Calculated properties

According to ωB97M-V//ωB97X-D3(BJ), gaseous PtO(OH) (name: hydroxooxoplatinum) has a Pt 5d character of the excess-electron orbital in the relaxed anion of 58 %, an O 2p character of the excess-electron orbital in the relaxed anion of 41 % and a √⟨r²⟩ of the excess-electron orbital at the anion's equilibrium structure of 1.5 Å.

According to ωB97M-V//ωB97X-D3(BJ), gaseous PtF5 (name: platinum pentafluoride) has a Pt 5d character of the excess-electron orbital in the relaxed anion of 52 %, a F 2p character of the excess-electron orbital in the relaxed anion of 46 % and a √⟨r²⟩ of the excess-electron orbital at the anion's equilibrium structure of 1.5 Å.

At the ωB97M-V//ωB97X-D3(BJ) level, gaseous PtF3 (name: platinum trifluoride) shows a Pt 5d character of the excess-electron orbital in the relaxed anion of 74 %, a F 2p character of the excess-electron orbital in the relaxed anion of 26 % and a √⟨r²⟩ of the excess-electron orbital at the anion's equilibrium structure of 1.3 Å.